Calculated properties

Crystal & Symmetry & Case & Theory & Remark & Result \\
\hline
wurtzite Al0.67Sc0.33N doped with Ti (18.8% of cation sites), charge-compensated by cation vacancies (6.25% of cation sites) & - & zero stress, one Al20Sc16Ti9N48 special quasirandom structure (SQS) & r²SCAN+rVV10 & - & mean Al charge state from Bader partitioning, positive for electron loss 2.50 e; mean Sc charge state from Bader partitioning, positive for electron loss 1.89 e; mean Ti charge state from Bader partitioning, positive for electron loss 2.05 e; mean N charge state from Bader partitioning, positive for electron loss -2.06 e \\
the aqueous oxidation of the Si-Si bond of Si(OSiH3)(SiH3)(OH)-SiH3 (a cluster model of silicon with oxygen) by peracetic acid & - & 3 further explicit waters, etchant at 1 mol/L, multistep oxidation & PBE0-D3(BJ)/SMD//B3LYP-D4 & this method missed its lab check & Gibbs free energy of the reactant complex relative to the separated reactants at 25 °C 18.6 kJ mol⁻¹; relative Gibbs free energy of TS1 (Si-O bond forming and 3 H transfers, 25 °C, separated reactants set to zero) 66.8 kJ mol⁻¹; free energy of the adduct intermediate relative to the isolated reactants at 25 °C 52.8 kJ mol⁻¹; Gibbs free energy change from the free reactants to the second transition state (Si–O bond forms as the Si–Si and O–O bonds break, with 2 hydrogen transfers) at 25 °C 72.5 kJ mol⁻¹; G_rel of the product complex (25 °C, reference: infinitely separated reactants) -508.8 kJ mol⁻¹ \\
BuNH2 adsorbed on Si(100)-(2×1), with one Cl on each dimer atom & - & molecular adsorbate, areal density 0.85 nm⁻² & r²SCAN+rVV10 & not checked against measurements & adsorption energy E_ads (negative = exothermic) -0.55 eV \\
GaInO4Zn & R3m, No. 160 & Hf replacing In (Hf_{In}), ordered model, q = +1, n_def = 1×10²⁰ cm⁻³, T = 300 K, BTE-RTA without phonon-carrier scattering & r²SCAN + T-matrix and Boltzmann transport & this method missed its lab check on dopants that give free carriers; the defect's scattering is probably a little low; the real, disordered material conducts heat much less well & phonon frequency at 50% cumulative lattice thermal conductivity 1.7 THz; MFP at the 50% point of the phonon thermal conductivity accumulation function 160 nm \\
α-cristobalite SiO2(101) with 4.9 single silanols per nm² & - & reaction O-SiH2I* + NH2 → O-SiHI* + NH3 (hydrogen abstraction by a radical; following O-H* + SiH2I2 → O-SiH2I* + HI; the grafted Si is bonded to one O of the surface), 1.63 nm² cell & HSE06-D3(BJ)//r²SCAN+rVV10 & not checked against measurements; depends by tenths of an eV on whether the radical is hydrogen-bonded; depends on whether the radical takes a hydrogen bond & forward barrier from the adsorbed state 0.11 eV; TS energy relative to isolated reactants -0.48 eV; reverse barrier height measured from the adsorbed product state 1.16 eV; overall kinetic barrier (largest E_later − E_earlier over all pairs of states, counting desorption) 0.67 eV \\
unsupported 4-cation-layer (001) slab cleaved from ferroelectric o-HfO2 (Pca21) & - & without surface passivation, polar axis along [001], surfaces designated by the film's polarization as cut & r²SCAN+rVV10 & not checked against measurements; the film left that phase as it relaxed, and what it became depends on the search & mean Bader charge of the cations in cation layer 1 from the face the polarization points toward 2.60 e; mean Bader charge of the cations in cation layer 2 from the face the polarization points toward 2.67 e; mean Bader charge of the cations in cation layer 3 from the face the polarization points toward 2.67 e; mean Bader charge of the cations in cation layer 4 from the face the polarization points toward 2.60 e \\
gaseous CuH(dmap) & - & name: (1-dimethylamino-2-propoxo)hydridocopper & B2GP-PLYP-D3(BJ)//ωB97X-D3(BJ) & not checked against measurements & IP_vert 8.59 eV; adiabatic ionisation energy to the rearranged cation 4.61 eV; adiabatic electron affinity EA_ad 2.32 eV \\
an isolated pair of neutral Sn and Au atoms & - & lowest electronic state found, relative to the separate atoms & scalar-relativistic MP2 & not checked against measurements & interaction energy at a separation of 1.5 Å 34.82 eV; interaction energy at a separation of 1.6 Å 21.04 eV; interaction energy at a separation of 1.8 Å 6.280 eV; interaction energy at a separation of 2 Å 0.188 eV; interaction energy at a separation of 2.2 Å -2.119 eV; interaction energy at a separation of 2.4 Å -2.781 eV \\
clean W(110) & - & reaction BuCN → C5H8N* + H* (by C-H scission; BuCN = pentanenitrile), lateral cell area 1.13 nm², under 10 Pa of gas & transition-state theory on rev-vdW-DF2//r²SCAN+rVV10 & this method missed its lab check on sticking probabilities & Arrhenius activation energy of the reaction from the adsorbed state at 250 °C 0.62 eV; log10 of the forward rate constant from the adsorbed state (s⁻¹) at 250 °C 6.4; lg(k_rev/s⁻¹), T = 250 °C 4.0; log10 of the reaction probability at 250 °C 0.0 \\
O2 adsorbed on Ru(0001) precovered with 2.5 acac per nm² & - & 1.59 nm² cell, acac: acetylacetonate & rev-vdW-DF2 & this method missed its lab check on clean surfaces; an adsorbed state may be short-lived & E_ads (negative if bound) -2.64 eV \\
the gas-phase dissociation P(NMe2) → P + NMe2 & - & - & CCSD(T)//ωB97X-D3(BJ) & not checked against measurements; spin-contaminated & dissociation energy at 0 K 2.77 eV \\
MgO & Fm-3m & B on Mg's site next to B on Mg's site, in its lowest form at each charge & HSE & not checked against measurements & lowest eigenvalue of the elastic dipole tensor in charge state 0 (positive for lattice expansion) -8.1 eV; middle principal value of the elastic dipole tensor P_ij at q = 0 (positive = expands the crystal) -3.0 eV; P_1 in the 0 charge state (elastic dipole principal values ordered P_1 ≥ P_2 ≥ P_3, positive for dilatation of the crystal) 20.3 eV \\
V_O near the interface of SiO2 on Si0.75Ge0.25(001), Si0.75Ge0.25 lattice-matched in plane to Si & - & distance to interface 2 = 4.5 Å, in a-SiO2, Si coordination number 2 & HSE & one site in one model & total spin magnetic moment (q = +2) 0.00 Bohr magnetons; shortest Si-Si distance across the vacancy in charge state +2 5.66 Å \\
IrSi3Y & I4mm, No. 107 & geometry optimized at the r²SCAN level & LAK + Boltzmann transport with a constant mean free path & not checked against measurements & relative resistivity change in a transverse magnetic field (orbital effect, averaged over three axes, B times mean free path of 100 T nm) 0.86 %; relative resistivity change in a transverse magnetic field (orbital effect, averaged over three axes, B times mean free path of 1000 T nm) 29 %; orbital LMR at B × MFP = 100 T nm (mean of three axes) 0.29 %; orbital LMR at B × MFP = 1000 T nm (mean of three axes) 9.4 % \\
CNb2Sn MAX phase & P63/mmc, No. 194 & - & r²SCAN with spin–orbit coupling & not checked against measurements & electron-phonon coupling constant λ 0.469; λ_tr (∥ a) 0.499; transport electron-phonon coupling constant λ_tr along c 0.528; ω_log 22.8 meV \\
180° wall with an (010) wall plane in the polar o-phase (Pca2_1) of Zr0.875Ce0.125O2 & - & Pbca-type wall with reversal of the tetragonal pattern, polar layer facing polar layer, one random supercell of 168 sites & LDA on r²SCAN+rVV10 geometries & not checked against measurements & domain wall energy per unit area -27 mJ/m²; mean barrier for the wall to move one step, held flat (with oxygen crossing the cation plane) 254 mJ/m² \\
fragmentation of surface-bound CH3CH into surface-bound CH3 and CH on the (001) face of beta-Mo2N terminated by molybdenum and nitrogen & - & - & rev-vdW-DF2 & this method missed its lab check & activation energy from the adsorbed reactant 0.63 eV \\
dissociative (e,2e) reaction of gas-phase GeH3I leading to neutral GeH3 and the I⁺ ion & - & - & B2GP-PLYP-D3(BJ)//ωB97X-D3(BJ) & not checked against measurements & thermochemical threshold E_th(0 K) 13.12 eV \\
elementary step Ta(CH3O)* + H* → Ta* + CH3OH* on TaSi2(10-12) with Si termination & - & - & harmonic transition-state theory on rev-vdW-DF2 & this method missed its lab check on barriers; the saddle is only one stage's, and another may be higher; DFT didn't follow the whole path & log10 of the site-normalized forward rate constant in s⁻¹ at unit coverages, 200 °C -13.2; log10 of the site-normalized forward rate constant in s⁻¹ at unit coverages, 300 °C -8.7; log10 of the site-normalized forward rate constant in s⁻¹ at unit coverages, 400 °C -5.6; log₁₀(k_−1/s⁻¹), reverse step, per site with θ = 1 for each reacting adsorbate, T = 300 °C 12.2 \\
gas-phase DEA reaction e⁻ + AuBr → Au⁻ + Br & - & - & ωB97M-V//ωB97X-D3(BJ) & not checked against measurements; unsure, as CCSD(T) disagrees; includes a large, rough spin-orbit shift & thermochemical threshold E_th(0 K) 0.68 eV \\
4H-SiC(0001), with one H on each top Si atom, after adsorbing 3.1 HCl per nm² & - & cell area 0.98 nm² & HSE06//r²SCAN+rVV10 & a rebuilt layer, which a real surface needn't reach; on the hexagonally stacked one of this polytype's two terraces; r2SCAN+rVV10 missed its lab check on level shifts & vacuum-level shift ΔE_vac from the unmodified surface, with the slab-interior potential as reference 0.44 eV \\
ordered Hf0.5Zr0.5O2 & Pc, No. 7 & C replacing O next to a missing O atom (C_{O}–v_{O}), polar orthorhombic phase, Hf and Zr in alternate (001) planes, charge +3, spin 1/2, on the O site with 1 Hf and 2 Zr at a mean 2.11 Å and the O site with 2 Hf and 1 Zr at a mean 2.11 Å, about C1 symmetry, nucleus: O with 2 Hf at 2.13 to 2.28 Å and 2 Zr at 2.16 to 2.22 Å, 2.69 Å from the atom with the most spin & r²SCAN on HSE06 geometries & - & ¹⁷O quadrupolar coupling constant C_Q -0.69 MHz; spin-up minus spin-down electron count in the atom's Voronoi cell 0.040 electrons \\
bulk solid phase of MgF2 & P42/mnm & etch reaction MgF2(s) + 2 HNMe2(g) → Mg(NMe2)2(g) + 2 HF(g) & HSE06-D3(BJ)//r²SCAN+rVV10 & only r2SCAN+rVV10 has a lab check's verdict & overall ΔE per removed atom 7.01 eV \\
Si0.5Ge0.5(100)-(2×1), with one Cl on each dimer atom & - & etch step (*Si)SiCl3 + Cl(g) → *Si• + SiCl4(g) (Cl• breaking the last Si-Si back bond; once the site has reacted with 2 Cl2), 1.22 nm² cell & rev-vdW-DF2//r²SCAN+rVV10 & not checked against measurements; includes the strain of a crowded layer; one random arrangement of the alloy; without the halogen atom's spin-orbit coupling & adsorption energy E_ads prior to reaction, with negative values for exothermic adsorption -0.51 eV \\
elementary step CH2NH2* + * → CH2NH* + H* on tetragonal MoSi2(112) with Si termination & - & - & optB88-vdW//rev-vdW-DF2 & not checked against measurements & reaction energy E_rxn, non-interacting separate adsorbates -0.29 eV \\
gas-phase dissociative ionization e⁻ + RhCp(OH2) → RhCp⁺ + H2O + 2 e⁻ & - & - & B2GP-PLYP-D3(BJ)//ωB97X-D3(BJ) & not checked against measurements & thermochemical threshold E_th(0 K) 7.00 eV \\
decomposition of adsorbed CH2CCH to adsorbed CH2C and adsorbed CH on N/Ti-terminated TiN(100) & - & - & RPBE//rev-vdW-DF2 & - & activation energy from the adsorbed reactant 2.30 eV \\
clean Cu(111) & - & reaction [C5H4N]* + Ru(EtCp)2 → EtCp* + [C5H4N]Ru(EtCp)* (Ru(EtCp)2 = bis(ethylcyclopentadienyl)ruthenium) at a full inhibitor layer of pyridine (bound by pyridine → C5H4N* + ½ H2; 4.7 per nm²), less one molecule per cell,, supercell area of 1.48 nm² & rev-vdW-DF2//r²SCAN+rVV10 & not checked against measurements; from a constrained structure, not a true saddle & E_TS relative to the separated reactants 4.20 eV; activation energy E_a referenced to the adsorbed state 4.99 eV \\
near-interface Ga dangling bond backed by three N, Al2SiO5 on GaN(0001) & - & 0.9 Å into the GaN from interface 1, the Ga face, (0001), of GaN against Al2SiO5, total charge 0, reaction: Ga• + H2 → Ga-H + H & r²SCAN & one path at one site in one model; the released atom ends up bonded, not free; not checked against measurements & initial-state energy relative to the isolated neutral dangling bond and gas-phase H2 1.03 eV; relative energy of the transition state (zero: separated neutral dangling bond and H2 gas molecule) 1.64 eV; reaction energy ΔE_r with non-interacting reactants and non-interacting products 1.51 eV \\
the aqueous cleavage of the Si-O bond of Si(OH)3-OSi(OH)3 (a cluster model of SiO2) by water (helped by H2SO4) & - & 3 further explicit waters, etchant at 1 mol/L, its parts already together, associative path & ωB97M-V/C-PCM//B3LYP-D4 & this method missed its lab check; the change with temperature is unreliable & log10 of the per-bond transition state theory rate in s⁻¹ at 80 °C with 1 M preformed etchant complex 1.6; log10 of the per-bond transition state theory rate in s⁻¹ at 160 °C with 1 M preformed etchant complex 1.7 \\
amorphous In-Ga-Zn oxide (In:Ga:Zn = 1:2:1) & - & In atom (with a share of the trapped electrons; neighbours O at 2.15, 2.17 and 2.18 Å; H at 2.43 Å; nearest metal Ga at 2.68 Å; 1.63 Å from the defect) at an O vacancy holding one H (charge -1; as H on metal; the missing O was bonded to 1 In and 2 Ga; nearest metals In at 1.6 Å, Ga at 1.7 Å, Ga at 2.0 Å, Zn at 3.4 Å and In at 3.8 Å) & LAK ΔSCF on r²SCAN geometries & not checked against measurements; a learned potential made the glass; metals trap two of the electrons, and in HSE06 such forms are almost never as stable as charge +1; without the cell's charged background, about 0.2 eV higher per unit of positive charge & In 3d BE shift vs. mean In BE of the defect-free film -0.43 eV \\
interstitial H in amorphous In-Ga-Zn oxide (In:Ga:Zn = 1:1:2) & - & charge -1, as a hydroxyl whose O is bonded to Ga at 1.85 Å, In at 2.36 Å, In at 2.44 Å, with the next O 1.85 Å from H & r²SCAN & a learned potential made the glass; this method's wavenumbers just missed their lab check & O-H stretching frequency in the harmonic approximation 3390 cm-1; length of the O–H bond 0.984 Å; q_Bader(H) 0.62 e \\